First-principles data

Al₂AuAgS₄ (I4̄, no. 82) by PET-MAD-S 1.6 (machine-learned potential) (remark: doubtful: the cell and its end members may not have kept one structure) => energy of mixing from AgAlS2 and AuAlS2 in the I-42d structure -0.493 meV/atom